{"formula": "amorphous Ge38Sb26Se36", "xc": "r2SCAN+rVV10", "remark": "a learned potential made the glass", "dens. [g/cm3]": 5.18}
{"formula": "amorphous germanium-silicon-sulfur (25 at.% Ge, 39 at.% Si and 36 at.% S)", "xc": "r2SCAN+rVV10", "remark": "a learned potential made the glass", "dens. [g/cm3]": 2.98}
{"formula": "zirconium-aluminum-silicon metallic glass (51 at.% Zr, 28 at.% Al and 21 at.% Si)", "xc": "r2SCAN", "remark": "a learned potential made the glass", "dens. [g/cm3]": 5.18}
{"formula": "amorphous germanium-tellurium-selenium (34 at.% Ge, 24 at.% Te and 42 at.% Se)", "xc": "r2SCAN+rVV10", "remark": "a learned potential made the glass", "dens. [g/cm3]": 4.65}
{"formula": "amorphous germanium-silicon-selenium (50 at.% Ge, 11 at.% Si and 39 at.% Se)", "xc": "r2SCAN+rVV10", "remark": "a learned potential made the glass", "dens. [g/cm3]": 4.51}
{"formula": "a-B-Si-O (cation ratio B:Si = 52:48)", "xc": "r2SCAN+rVV10", "remark": "a learned potential made the glass", "mass density ρm [g/cm3]": 2.117, "modulus of elasticity in tension [GPa]": 42.922, "average number of nearest neighbors per cation": 3.475, "mean bond length ⟨d⟩ [Å]": 1.506, "formation energy [eV/atom]": -2.749}
{"formula": "amorphous Hf-doped Ga2O3 (6 cation % Hf)", "xc": "r2SCAN+rVV10", "remark": "a learned potential made the glass", "mass density ρm [g/cm3]": 5.626, "modulus of elasticity in tension [GPa]": 120.346, "average number of nearest neighbors per cation": 4.777, "mean bond length ⟨d⟩ [Å]": 1.912, "formation energy [eV/atom]": -2.132}
{"formula": "a-Hf16.5Zr12.9Al6.4O55.9N8.3", "xc": "r2SCAN+rVV10", "remark": "a learned potential made the glass", "mass density ρm [g/cm3]": 7.183, "modulus of elasticity in tension [GPa]": 155.277, "average number of nearest neighbors per cation": 5.982, "mean bond length ⟨d⟩ [Å]": 2.089, "formation energy [eV/atom]": -3.324}
{"formula": "a-Si-Y-B-O (cation ratio Si:Y:B = 49:30:21)", "xc": "r2SCAN+rVV10", "remark": "a learned potential made the glass", "mass density ρm [g/cm3]": 3.231, "modulus of elasticity in tension [GPa]": 74.368, "average number of nearest neighbors per cation": 4.539, "mean bond length ⟨d⟩ [Å]": 1.885, "formation energy [eV/atom]": -3.155}
{"formula": "a-Ti-Hf-Zr-Nb-O (cation ratio Ti:Hf:Zr:Nb = 39:31:19:11)", "xc": "r2SCAN+rVV10", "remark": "a learned potential made the glass", "dens. [g/cm3]": 6.09}
{"formula": "a-(Al0.66Y0.34)2O3", "xc": "r2SCAN+rVV10", "remark": "a learned potential made the glass", "dens. [g/cm3]": 3.94}
{"formula": "a-Si24.2La8.7Y6.7O38N22.3", "xc": "a learned potential", "ρ_mass [g/cm3]": 4.178, "atomic number density [atoms/nm³]": 73.785, "coordination number averaged over all cations": 5.138}